Calculated properties

clean Cu(111) surface, reaction Ru(tmm)(CO)3 → Ru(tmm)(CO)2* + CO* (Ru(tmm)(CO)3 = tricarbonyl(trimethylenemethane)ruthenium) at a full inhibitor layer of trichloro(propyl)silane (bound by Si(nPr)Cl3 → SiC3H7Cl2* + Cl*; 2.0 per nm²), A = 1.48 nm² per cell / r²SCAN+rVV10 (remark: a spectator ligand has slipped on or left its metal; the inhibitors move aside, over an unknown barrier) / reacting Ru–C bond distance at the saddle point: 2.69 Å / reacting C–Cu bond distance at the saddle point: 1.92 Å
clean TiN(100), reaction Ru(tmm)(CO)3 → Ru(tmm)(CO)2* + CO* (Ru(tmm)(CO)3 = tricarbonyl(trimethylenemethane)ruthenium) at a full inhibitor layer of butanal (bound by butanal → C4H7O* + ½ H2; 5.6 per nm²), less one molecule per cell,, A = 1.78 nm² per cell / r²SCAN+rVV10 / reacting Ru–C bond distance at the saddle point: 3.17 Å / reacting C–Ti bond distance at the saddle point: 2.23 Å
bare W(110), reaction Ru(tmm)(CO)3 → Ru(tmm)(CO)2* + CO* (Ru(tmm)(CO)3 = tricarbonyl(trimethylenemethane)ruthenium) at a full inhibitor layer of trimethoxy(propyl)silane (bound by Si(nPr)(OMe)3 → SiC5H13O2* + CH2O* + ½ H2; 2.0 per nm²), 1.48 nm² cell / r²SCAN+rVV10 (remark: other bonds change too; the inhibitors move aside, over an unknown barrier) / reacting Ru–C bond distance at the saddle point: 2.59 Å / reacting Ru–W bond distance at the saddle point: 2.92 Å / reacting C–W bond distance at the saddle point: 1.98 Å
bare Ru(0001), reaction Ru(tmm)(CO)3 → Ru(tmm)(CO)2* + CO* (Ru(tmm)(CO)3 = tricarbonyl(trimethylenemethane)ruthenium) at a full inhibitor layer of trimethoxy(propyl)silane (bound by Si(nPr)(OMe)3 → SiC6H15O3* + ½ H2; 1.9 per nm²), 1.57 nm² cell / r²SCAN+rVV10 (remark: the inhibitors move aside, over an unknown barrier) / shorter reacting Ru-C distance at the transition state: 1.87 Å / longer of the two reacting Ru-C distances at the TS: 2.68 Å / d(Ru–Ru) of the reacting atoms at the TS: 2.79 Å